In$_7$Sn$_3$ (P6$_3$mc, no. 186) was studied in r²SCAN (remark: doubtful: it relaxed to a cell whose proportions differ from the given one's by over 8%), where its DOS near E$_F$ (about ±0.4 eV) equals 0.468 states/eV per atom. NaBa3Nb2O9 (P-3m1) was studied in AM05, where its DOS near E$_F$ (about ±0.4 eV) equals 0.686 states/eV per atom. Within GGA-PBEsol, a neutral nickel monovacancy (V$_{\mathrm{Ni}}$) (site 2 of 2) in Al$_5$Co$_2$Ni$_3$ (P4/mmm, no. 123) (40-atom host supercell) is found to have a DOS near E$_F$ (about ±0.4 eV) of 0.505 states/eV per atom. Within v2-sregTM, AlC$_2$Hf$_3$ MAX phase is found to have a DOS near E$_F$ (about ±0.4 eV) of 0.246 states/eV per atom. A titanium substitutional on manganese (Ti$_{\mathrm{Mn}}$) in InMnV$_6$ (Pm-3, no. 200) (1-in-4 replacement) was studied in HISS, where its DOS near E$_F$ (about ±0.4 eV) equals 0.711 states/eV per atom. A silicon substitutional on antimony (Si$_{\mathrm{Sb}}$) in As$_3$La$_2$Ni$_4$Sb (P-4m2, no. 115) (1-in-4 replacement) was studied in r²SCAN, where its DOS near E$_F$ (about ±0.4 eV) equals 0.528 states/eV per atom. Ge substituting for Ga in Ba2Pt3Ga (Pmm2) (1 in 4) was studied in r²SCAN, where its DOS near E$_F$ (about ±0.4 eV) equals 0.468 states/eV per atom. Within r²SCAN, Ag$_4$Co$_4$Cu$_3$Ru (Cm, no. 8) is found to have a DOS near E$_F$ (about ±0.4 eV) of 0.566 states/eV per atom, a spin polarisation in the vicinity of the Fermi level of -44.31 % and a largest atomic spin magnetic moment of 2.090 μB.